Relaxed structures from a DFT study of these cases:
- perovskite CaTiO3 with 4 K for Ca and 4 Ta for Ti in 8 formula units; one quasi-random cell, stress-free
- perovskite KTaO3; stress-free

They can include metastable forms, forms that only their symmetry keeps from distorting, and reference structures, such as a clean host or a free molecule. Many lattices were held, and may come from another functional. Learned potentials proposed many of the starting structures, and made any amorphous part.

A crystal, started in the perovskite structure (4 Ca, 4 K, 24 O, 4 Ta and 4 Ti atoms), loosely relaxed in PBEsol with the lattice free:
40
Lattice="7.848 -0.0047 0.0011 -0.0047 7.822 0.0022 0.0011 0.0022 7.7967" pbc="T T T"
Ca 0.083 0.246 0.001
O 0.006 5.637 1.598
O 0.036 2.125 1.806
O 6.239 7.817 1.758
Ti 1.855 1.992 1.923
Ta 1.94 5.862 1.913
Ta 5.882 5.866 1.936
O 1.676 7.82 1.891
Ti 5.783 1.928 1.959
O 2.087 3.908 1.963
O 3.98 1.705 2.096
O 5.774 3.916 2.066
O 3.94 6.146 2.224
Ca 0.056 0.145 3.858
Ca 3.579 0.105 3.907
O 6.075 1.686 3.889
O 1.859 1.756 3.893
K 0.021 3.891 3.887
K 3.822 3.885 3.891
O 1.714 6.027 3.884
O 6.255 6.103 3.887
O 3.963 6.159 5.542
O 3.939 1.693 5.695
O 5.749 3.915 5.695
Ta 5.859 1.957 5.83
Ti 1.929 2.08 5.841
O 2.066 3.883 5.824
Ta 5.831 5.898 5.827
Ti 1.821 5.951 5.874
O 1.645 7.783 5.885
O 0.009 2.134 5.981
O 6.252 7.815 6.04
O 0.005 5.611 6.168
K 3.87 0.053 7.788
O 1.946 1.955 7.787
O 5.908 2.078 7.797
Ca 0.073 3.803 7.786
K 3.878 3.82 7.791
O 2.176 5.847 7.776
O 5.655 5.754 7.783

A crystal, started in the perovskite structure (4 Ca, 4 K, 24 O, 4 Ta and 4 Ti atoms), loosely relaxed in PBEsol with the lattice free:
40
Lattice="7.8128 -0.0147 0.0018 -0.0147 7.8247 0.0007 0.0018 0.0007 7.8071" pbc="T T T"
O 6.126 3.922 1.576
O 3.898 5.724 1.658
O 1.701 3.917 1.783
O 2.153 0.015 1.884
O 0.007 1.646 1.88
Ti 1.828 1.961 1.895
Ti 5.752 1.989 1.877
O 3.939 2.053 1.896
Ta 1.936 5.901 1.868
Ta 5.838 5.885 1.877
O 7.796 6.179 2.127
O 5.642 7.81 2.218
Ca 3.721 0.236 3.811
Ca 7.748 0.178 3.805
O 1.922 1.845 3.808
O 5.911 2.13 3.813
K 0.01 3.943 3.822
K 3.752 3.885 3.828
O 5.697 5.594 3.817
O 2.149 5.933 3.815
O 5.631 -0.008 5.407
O 7.791 6.17 5.518
O 7.799 1.596 5.737
O 3.892 2.051 5.743
Ti 1.882 6.015 5.744
O 2.119 7.802 5.732
Ta 5.829 1.975 5.777
Ti 1.894 2.064 5.797
O 1.687 3.877 5.85
Ta 5.794 5.887 5.763
O 3.903 5.723 5.953
O 6.135 3.91 6.066
Ca 0.114 0.139 7.712
K 3.869 0.065 7.72
O 5.989 1.675 7.721
O 1.765 1.914 7.71
K 3.805 3.822 7.726
Ca 0.131 3.865 7.73
O 1.566 5.926 7.719
O 6.152 6.194 7.719

A crystal, started in the perovskite structure (4 Ca, 4 K, 24 O, 4 Ta and 4 Ti atoms), relaxed in PBEsol with the lattice free:
40
Lattice="7.8247 0.0087 -0.0015 0.0087 7.8296 -0.0029 -0.0015 -0.0029 7.8051" pbc="T T T"
O 6.141 3.94 1.636
O 3.91 5.751 1.725
O 2.065 0.033 1.904
Ti 2.046 2.015 1.892
Ti 5.988 2.014 1.916
O 3.855 2.061 1.923
O 1.706 3.946 1.862
Ta 1.98 5.914 1.916
Ta 5.888 5.942 1.934
O 7.771 1.671 2
O 5.615 0.013 2.234
O 7.814 6.196 2.177
Ca 3.854 0.338 3.832
Ca 0.218 0.139 3.878
O 1.955 1.839 3.882
O 5.806 2.159 3.862
K 0.032 3.932 3.873
K 3.796 3.927 3.876
O 5.703 5.631 3.867
O 2.124 6.01 3.874
O 5.615 0.021 5.488
O 7.805 6.188 5.585
O 7.808 1.653 5.744
Ta 5.879 2 5.815
Ti 1.959 2.092 5.811
O 3.891 2.066 5.832
Ta 5.894 5.936 5.798
Ti 2.027 6.015 5.82
O 2.083 7.827 5.848
O 1.722 3.904 5.888
O 3.909 5.76 6
O 6.141 3.939 6.105
Ca 0.194 0.145 7.746
K 3.917 0.091 7.778
O 6.012 1.703 7.77
O 1.711 1.976 7.783
Ca 0.179 3.904 7.762
K 3.9 3.855 7.774
O 1.582 5.917 7.772
O 6.158 6.204 7.772

A crystal, started in the perovskite structure (4 Ca, 4 K, 24 O, 4 Ta and 4 Ti atoms), relaxed in r2SCAN+rVV10 with the lattice free:
40
Lattice="7.8183 0.0028 -0.0008 0.0028 7.8267 -0.0019 -0.0008 -0.0019 7.8054" pbc="T T T"
O 6.125 3.968 1.633
O 3.906 5.775 1.723
O 2.062 0.034 1.898
Ti 5.961 1.935 1.934
Ti 2.049 2.001 1.901
O 3.86 2.063 1.927
O 1.715 3.948 1.869
Ta 1.968 5.905 1.914
Ta 5.883 5.892 1.921
O 7.768 1.694 1.984
O 5.631 0.03 2.243
O 7.806 6.2 2.177
Ca 0.17 0.144 3.879
Ca 3.82 0.252 3.852
O 1.95 1.833 3.881
O 5.826 2.177 3.866
K 0.029 3.927 3.871
K 3.794 3.917 3.875
O 5.69 5.657 3.865
O 2.139 6.017 3.87
O 5.633 0.027 5.482
O 7.799 6.178 5.579
O 7.804 1.669 5.761
Ta 5.864 1.997 5.815
Ti 1.953 2.088 5.812
O 3.893 2.063 5.829
Ta 5.878 5.926 5.804
Ti 2.001 6.004 5.822
O 2.078 7.82 5.846
O 1.728 3.906 5.881
O 3.91 5.769 5.998
O 6.129 3.947 6.106
Ca 0.193 0.135 7.75
K 3.91 0.087 7.776
O 6.006 1.722 7.77
O 1.732 1.976 7.783
K 3.884 3.85 7.777
Ca 0.156 3.85 7.775
O 1.583 5.908 7.773
O 6.154 6.23 7.77

A crystal, started in the perovskite structure (4 Ca, 4 K, 24 O, 4 Ta and 4 Ti atoms), relaxed in LDA with the lattice free:
40
Lattice="7.7387 0.0016 0.0007 0.0017 7.7473 -0.0001 0.0007 -0.0001 7.7264" pbc="T T T"
O 6.083 3.907 1.589
O 3.87 5.691 1.667
O 2.049 0.04 1.815
Ti 2.013 1.983 1.889
O 3.831 2.04 1.916
Ti 5.896 1.953 1.908
O 1.685 3.902 1.874
Ta 5.82 5.85 1.911
Ta 1.947 5.852 1.897
O 7.697 1.648 1.964
O 7.732 6.138 2.209
O 5.561 0.021 2.259
Ca 0.141 0.154 3.835
Ca 3.769 0.272 3.814
O 1.922 1.779 3.837
O 5.776 2.186 3.822
K 0.02 3.893 3.835
K 3.729 3.874 3.842
O 5.615 5.54 3.831
O 2.172 6.013 3.835
O 5.564 0.023 5.382
O 7.733 6.124 5.48
O 7.732 1.622 5.701
O 2.064 0.007 5.845
O 3.847 2.045 5.763
Ta 5.807 1.976 5.759
Ti 1.924 2.059 5.761
O 1.703 3.879 5.798
Ti 1.965 5.946 5.769
Ta 5.814 5.863 5.75
O 3.871 5.697 5.974
O 6.094 3.902 6.083
K 3.887 0.087 7.7
Ca 0.212 0.155 7.68
O 5.942 1.664 7.697
O 1.704 1.996 7.7
Ca 0.175 3.833 7.696
K 3.842 3.794 7.699
O 1.52 5.825 7.692
O 6.135 6.197 7.695
